First-principles data

## MgSn3O4 in I4mm
SevenNet-0+D3(BJ) (machine-learned potential) results
arithmetic mean of the Voigt and Reuss shear moduli: 12.81 GPa
Young's modulus E in the Hill approximation: 34.10 GPa
elastic stiffness c11: 81.21 GPa
elastic stiffness c12: 69.95 GPa
elastic stiffness c13: 6.76 GPa
elastic stiffness c33: 35.10 GPa

## W6Ni7 in R-3m, #166
PET-OMat-S (machine-learned potential) results
E_f: -0.01 eV/atom